Calculated properties

At the DFT-LDA level, ScCu2In3 (space group P6/mmm, no. 191) (remark: doubtful: it includes the strain energy of another functional's geometry) shows a formation energy of -0.01 eV per atom.
According to hybrid DFT (HSE06), Y2CuAu (space group Fm-3m) has a formation energy of -0.59 eV per atom.
According to PET-OMat-S (machine-learned potential), ScHfZnSn (space group P4mm, no. 99) has a formation energy of -0.29 eV per atom.
At the DFT (r2SCAN) level, half-Heusler TiPdSn shows a formation energy of -0.64 eV per atom.